At the ωB97M-V without VV10//ωB97X-D3(BJ) level, gaseous HfS (name: hafnium monosulfide) (remark: not checked against measurements) shows a mean electronic polarisability at zero frequency of 14.9 Å^3.
According to rev-vdW-DF2, *CHC → *C2 + *H on the Al/Sc-terminated Al₃Sc(111) facet (remark: the surface itself rearranges) has a carbon-hydrogen distance in the activated complex (bond being broken) of 1.58 Å, a modulus of the imaginary harmonic frequency of the transition structure on a rigid slab of 1075 cm-1, a net Bader charge on the adsorbate in the activated complex of -3.04 e and a ZPE correction to the forward barrier of -0.13 eV.
According to optB88-vdW//rev-vdW-DF2, SiH₂N(C(CH₃)(NCH₃))(CH₃) at the Ni/Si-terminated NiSi(111) surface (remark: the same calculation in rev-vdW-DF2 missed its lab check) has a formation energy ΔEf with respect to gaseous CH₄, NH₃, SiH₄ and H₂ of 1.70 eV.
According to harmonic transition-state theory on optB88-vdW//rev-vdW-DF2, the CH₃CH* + O* → CH₃C* + OH* step on the (211) surface of Rh (remark: the same calculation in rev-vdW-DF2 missed its lab check on barriers) has a base-10 logarithm of the per-site forward rate constant in s⁻¹ at 200 °C and unit coverages of 0.3, a base-10 logarithm of the per-site forward rate constant in s⁻¹ at 300 °C and unit coverages of 2.5, a base-10 logarithm of the per-site forward rate constant in s⁻¹ at 400 °C and unit coverages of 4.1 and a log10 of the site-normalized backward rate constant in s⁻¹ at unit coverages, 300 °C of -2.8.
According to r2SCAN, m-phase ZrO₂ (P21/c) containing indium at 12.5% and tantalum at 12.5% of all cations (cell and ions relaxed to zero stress, single Zr₂₄In₄Ta₄O₆₄ SQS cell) (remark: not checked against measurements) has a total energy relative to the ferroelectric orthorhombic phase (Pca21) of -38.8 meV per formula unit.
At the DD-r2SCAN level, silver at the hafnium position in monoclinic HfO₂ (P2₁/c) (total magnetic moment 1 μB for q = +2 and 0 μB for q = +1, metastable configuration at q = +1) shows a configuration-coordinate difference ΔQ between the q = +2 and q = +1 equilibrium geometries of 3.13 amu^½ Å and a peak atomic displacement for the +2/+1 charge-state pair of 0.13 Å.
At the rev-vdW-DF2 level, an adlayer of atomic N on Si-terminated TiSi(210) (axes b < c < a) (0.97 nm² cell) (remark: not checked against measurements) shows an average formation energy per adsorbate at a coverage of 1.0 nm⁻², relative to gas-phase N₂ of -1.21 eV, an average formation energy per adsorbate at a coverage of 4.1 nm⁻², relative to gas-phase N₂ of -1.21 eV, an average formation energy per adsorbate at a coverage of 6.2 nm⁻², relative to gas-phase N₂ of -1.11 eV and an average formation energy per adsorbate at a coverage of 8.2 nm⁻², relative to gas-phase N₂ of -1.05 eV.
According to HSE06-D3//r2SCAN+rVV10, H₂O adsorbed on GaAs(110) with one OH on each top Ga and one H on each top As (coverage 0.74 per nm², reacted: split into OH2 (with H from the surface, unbound) and H (on O), 1 O-H bond opened) (remark: not checked against measurements; the surface is metastable, as it has a lower form; other products may be lower) has a reactive adsorption energy from the gas (negative if exothermic) of -1.10 eV.
According to transition-state theory on rev-vdW-DF2//r2SCAN+rVV10, the reaction O-H* + Ru(tmm)(CO)3 → O-Ru(CO)3(tmm·H)* (Ru(tmm)(CO)3 = tricarbonyl(trimethylenemethane)ruthenium) at a full inhibitor layer of 1,3-dimethylimidazol-2-ylidene (bound by IMe + H* → C5H9N2*; 0.7 per nm²) on a-SiO₂ with an OH site density of 4.1 sites/nm² (1.45 nm² supercell, gas pressure 10 Pa) (remark: not checked against measurements; one patch of a glass that a learned potential made; the slab has a lower form; with estimated vibrations) has an Arrhenius activation energy for reaction from the adsorbed state (250 °C) of 1.22 eV, a log10(k/s⁻¹) from the adsorbed state at 250 °C of 0.2, a log10 of the reverse rate constant in s⁻¹ at 250 °C of 4.0 and a log10 of the site-normalised forward rate (s⁻¹) at 250 °C, reverse step neglected of -8.1.
At the LAK on r2SCAN geometries level, a Zn atom (bonded to 4 O at 1.95 to 2.08 Å) in a-InGaZnO₄ cooled at a rate of 270 × 10¹² K/s (defect-free, melt-quenched sample 2) (remark: such values missed their lab check; a learned potential made the glass) shows a ⁶⁷Zn quadrupolar coupling constant C_Q of 24.3 MHz.
At the PBEsol ΔSCF on r2SCAN+rVV10 geometries level, a C atom (in CH2O; bonded to 2 H and O, and to N of the surface) of reacted HCHO (turned into CH4NO (with NH2 from the slab, on Si)) on β-Si₃N₄(0001) slab terminated by 6.0 NH₂ and 6.0 NH per square nanometer of surface (coverage 0.67 × 10¹⁴ cm⁻²) (remark: not checked against measurements; other products may be lower) shows a C 1s core-level shift (CLS) referenced to C coordinated by 2 H and O in gas-phase HCHO of -3.29 eV.
According to r2SCAN+rVV10 on r2SCAN geometries, one impact of a neutral 4 eV Xe atom on clean Pt(111) (incident axis tilted 45° from the surface normal, two top-layer Pt atoms 0.94 and 1.90 Å off axis, slab T = 0 K, at the time step of largest force on the projectile) (remark: not checked against measurements; one trajectory, not a mean) has a PE vs. resting slab + distant projectile of 0.84 eV.
At the LAK on r2SCAN geometries level, hexagonal SiC (4H, P6₃mc) with 1.0×10²¹ In atoms/cm³ occupying 2.08% of the Si positions (periodic neutral impurity centers of 3m symmetry, hexagonal site with a first shell of 4 C, pristine r2SCAN lattice vectors, non-SOC calculation) (remark: not checked against measurements; another form is close in energy, and other methods may prefer it) shows a Fermi-surface spectral weight of the unfolded band of 60 %, an In-projected weight of the band at EF of 8.6 % and a pre-doping band weight on the replaced atom at EF of 0.6 %.
According to r2SCAN+rVV10//rev-vdW-DF2, AlBrCl adsorbed on the Al-terminated Al₃Ta(110) surface (remark: the same calculation in rev-vdW-DF2 missed its lab check) has a ΔE_form (ref. Al(s), HBr(g), HCl(g), H₂(g)) of -3.43 eV.
According to r2SCAN, the vacancy-germanium pair (V_C–Ge_C) in cubic diamond (C) (lowest-energy configuration for each charge state) has a lowest principal value of the defect elastic dipole, q = -2, Fermi energy at the valence-band maximum (expansion positive) of -16.8 eV, an intermediate principal value of the elastic dipole tensor (positive = expansive) for charge state -2, Fermi level at the VBM of 32.7 eV and a largest elastic dipole eigenvalue at charge -2, Fermi energy at the valence-band maximum (positive if the lattice expands) of 32.7 eV.
At the PBEsol level, wurtzite GaN with 6.25% Be on the cation sublattice compensated by V_N on 2.08% of N sites (cell and ions relaxed to zero stress, single Ga₄₅Be₃N₄₇ SQS cell) (remark: not checked against measurements) shows a clamped static relative permittivity perpendicular to the c axis of 10.16 and a static dielectric tensor component ε33 at fixed strain of 11.20.
According to rev-vdW-DF2, SiHI* decomposition to SiH* + I* on the Si termination of C49-TiSi₂(021) in the a < c < b cell setting has a silicon-iodine distance in the activated complex (bond being broken) of 3.54 Å, a modulus of the imaginary harmonic frequency of the transition structure on a rigid slab of 46 cm-1, a net Bader charge on the adsorbate in the activated complex of -0.47 e and a ZPE correction to the forward barrier of -0.03 eV.
At the rev-vdW-DF2 level, solid BiBr3 (molecular crystal, space group P21/c, 4 formula units per primitive cell) (remark: the crystal's bond lengths may be wrong, to judge by measurements) shows a crystal density of 5.964 g/cm^3, a unique-axis length of 9.674 Å and a lowest optic mode frequency at the Brillouin-zone centre of 24 cm-1.
At the transition-state theory on r2SCAN+rVV10 (no better than guessing on published processes) level, the initial uptake of (ethylcyclopentadienyl)(pyrrolyl)ruthenium after the inhibitor (dimethylamino)trimethylsilane (100 Pa; a layer with a one-molecule gap in each cell wherever it stays, which leaves SiOCH with none) on bare Cu(111) versus methylated amorphous SiO₂ (a model of SiOCH), with 2.8 Si-CH₃ and 1.4 OH per nm² (precursor pressure at the surface 10 Pa) (remark: this method missed its lab check on sticking probabilities; first steps on ideal surfaces, not a film's selectivity; one patch of a glass that a learned potential made; the slab may have a lower form; this approach missed its lab check on selectivity; uptake on Cu(111) may be too high) shows a log10(R_Cu(111)/R_SiOCH) for uptake at 150 °C of 13.9 and a log10(R_Cu(111)/R_SiOCH) for uptake at 350 °C of 6.5.
At the r2SCAN level, hexagonal MgB₂ (remark: not checked against measurements) shows a SF, summed over both spins of 33.0 Å⁻², an average Fermi velocity of 9.59 ×10⁵ m/s and a density of states at the Fermi level of 0.218 states/(eV atom).
According to r2SCAN+rVV10, a free-standing (110) film of 6 cation layers cut from tetragonal (P42/nmc) ZrO2 (indexed on a 3.6 × 3.6 × 5.2 Å cell, with 2 × (O replaced by NH) on each face per 26 Å² cell) (remark: not checked against measurements; it may have no barrier to the lower form; only metastable) has a ⟨M–O⟩ bond length of 4-coordinated surface O atoms of 2.25 Å and an average Bader charge of 4-fold coordinated surface O of -1.35 e.
At the RPBE//rev-vdW-DF2 level, the decomposition of adsorbed C₂H₂ to adsorbed CHC and adsorbed H on the nitrogen-terminated (10-11) face of ε-TaN (remark: not checked against measurements) shows an energy change of the surface reaction, each species adsorbed on its own of 0.17 eV.
According to ωB97M-V with measured sublimation enthalpies and rev-vdW-DF2's formation energy of the solid, the reaction 2 RuCl4(g) + 3 SiHCl3(g) + 7 H2(g) → Ru2Si3(s) + 17 HCl(g) (remark: this method missed its lab check) has a change in enthalpy on reaction, ΔH, at 298 K of -2.14 eV.
At the r2SCAN-D4//ωB97X-D3(BJ) level, the gas-phase dissociation ZnCl2(NHMe2) → ZnCl2 + HNMe2 (remark: not checked against measurements) shows a bond cleavage energy at 0 K of 1.09 eV.